- hydrogenated amorphous silicon carbide (SiC:H) with 42% H (modelled as Si40C44H60), reaction Si-H + H2S → Si-SH + H2 of one molecule with one Si-H bond, at one 1.48 Å bond picked as typical, with the attacked Si bonded to 1 H, 1 C and 2 Si, and the leaving H to 1 Si: PBE0-D3(BJ) on r²SCAN+rVV10 geometries (remark: the glass is a bond-switching model) calculated electronic gap of the cell at k = 0 before the gas molecule enters 4.57 eV, calculated Γ-point band gap of the supercell in the pre-reaction complex 4.57 eV, calculated band gap Eg at Γ for the transition structure 2.63 eV, calculated Γ-point band gap of the product supercell 4.36 eV
- fluorinated α-Al2O3(0001), with 15.3 F per nm², ligand transfer F* + Ga(NMe2)3 → NMe2* + GaF(NMe2)2, which hands NMe2 to a top Al atom (originally bonded to 3 O and 3 F), 1.37 nm² cell: r²SCAN+rVV10 (remark: a surface atom is also pulled from its site; the product has a lower form) zero-point contribution to the reaction energy with reactants and products both at infinite separation -0.03 eV